| Formula | Space group | System | Method | Result |
|---|---|---|---|---|
| Ba1 O6 Si1 Te1 | P-31c | temperature: 300 K | DFT (r2SCAN) | force from third-order IFCs as % of that from second-order IFCs at classical thermal displacements 11; four-phonon percentage of the total scattering rate of heat-carrying phonons 4; off-diagonal contribution to lattice thermal conductivity in percent 3 |
| mitrofanovite Pt3Te4 | R-3m | at 600 K | r2SCAN+rVV10 | force from third-order IFCs as % of that from second-order IFCs at classical thermal displacements 25; four-phonon percentage of the total scattering rate of heat-carrying phonons 11; off-diagonal contribution to lattice thermal conductivity in percent 2 |
| Sr2CaO3 | Fddd | at 300 K | DFT (r2SCAN) | force from third-order IFCs as % of that from second-order IFCs at classical thermal displacements 15; four-phonon percentage of the total scattering rate of heat-carrying phonons 6 |
| Ca3 O10 Se1 Te2 | P21 | temperature: 300 K | DFT (r2SCAN) | force from third-order IFCs as % of that from second-order IFCs at classical thermal displacements 16; four-phonon percentage of the total scattering rate of heat-carrying phonons 34; off-diagonal contribution to lattice thermal conductivity in percent 51 |
| O4 V1 Zr1 | C2/m | temperature: 300 K | r2SCAN+U | force from third-order IFCs as % of that from second-order IFCs at classical thermal displacements 15; four-phonon percentage of the total scattering rate of heat-carrying phonons 12; off-diagonal contribution to lattice thermal conductivity in percent 8 |
| ordered Cd0.5Zn0.5Te | P3m1 | temperature: 300 K | r2SCAN+rVV10 | force from third-order IFCs as % of that from second-order IFCs at classical thermal displacements 23; four-phonon percentage of the total scattering rate of heat-carrying phonons 25; off-diagonal contribution to lattice thermal conductivity in percent 1 |
| Na3 O3 S1 V1 | R3c | temperature: 300 K | DFT (r2SCAN) | force from third-order IFCs as % of that from second-order IFCs at classical thermal displacements 18; four-phonon percentage of the total scattering rate of heat-carrying phonons 23; off-diagonal contribution to lattice thermal conductivity in percent 32 |
| Ga2 S1 Se2 | Imm2 | temperature: 600 K | r2SCAN+rVV10 | force from third-order IFCs as % of that from second-order IFCs at classical thermal displacements 25; four-phonon percentage of the total scattering rate of heat-carrying phonons 21; off-diagonal contribution to lattice thermal conductivity in percent 2 |
| ordered Mg0.25Zn0.75S | I-42m | temperature: 600 K | DFT (r2SCAN) | force from third-order IFCs as % of that from second-order IFCs at classical thermal displacements 30; four-phonon percentage of the total scattering rate of heat-carrying phonons 22; off-diagonal contribution to lattice thermal conductivity in percent 3 |
| La1 N4 P1 Zn2 | I-42m | temperature: 600 K | DFT (r2SCAN) | force from third-order IFCs as % of that from second-order IFCs at classical thermal displacements 18; four-phonon percentage of the total scattering rate of heat-carrying phonons 10; off-diagonal contribution to lattice thermal conductivity in percent 9 |
| CaGaAlSe4 | P4/nbm | at 300 K | r2SCAN+rVV10 | force from third-order IFCs as % of that from second-order IFCs at classical thermal displacements 17; four-phonon percentage of the total scattering rate of heat-carrying phonons 10; off-diagonal contribution to lattice thermal conductivity in percent 5 |
| Ba4 In2 S5 Se2 | P4/mbm | temperature: 300 K | r2SCAN+rVV10 | force from third-order IFCs as % of that from second-order IFCs at classical thermal displacements 20; four-phonon percentage of the total scattering rate of heat-carrying phonons 8; off-diagonal contribution to lattice thermal conductivity in percent 10 |